First-principles data

r2SCAN gives Sn dissolved interstitially in low-k organosilicate glass (SiCOH) with two CH3 groups for every three Si (charge +1, mean over cells' lowest sites) (remark: this method missed its lab check; the glass is a bond-switching model) a separation of the tin atom from its closest neighbor of 2.51 Å.